Calculated properties

KZr₂Nb₂Ge₂O (P4/nmm, No. 129)
functional: DFT (r2SCAN)
net magnetic moment μ: 0.00 μB per atom

TiGeF₆ (P1, No. 1)
functional: r2SCAN+rVV10
self-trapped hole (STH) binding energy: 1.56 eV
hole polaron level above the VBM: 3.32 eV